Simulation summary

An O atom (bonded to 1 In and 2 Ga; 3.21 Å from the defect) at interstitial H (charge -1; as a hydroxyl; nearest metals Zn at 2.2 Å, Zn at 2.4 Å, In at 2.8 Å, Ga at 2.9 Å and Zn at 3.1 Å) in non-crystalline InGaZnO$_{4}$ was studied in LAK on r²SCAN geometries (remark: such values missed their lab check; a learned potential made the glass; metals trap two of the electrons, and in HSE06 such forms are almost never as stable as charge +1; includes a lasting rearrangement of the glass), where its ¹⁷O quadrupole coupling constant (C_Q) equals 5.80 MHz.